DFT results

Q: What does MS0 give for Ca2ScTaO6 (R-3)?
A: The formation energy is -3.4 eV atom⁻¹.

Task: estimate the PBEsol result for Au7Zn (Fm-3m).
Answer: lowest optical phonon frequency at Γ (imaginary shown as negative) 29.82 cm-1, λ 0.309 and electronic mean free path ℓ at 300 K 13.89 nm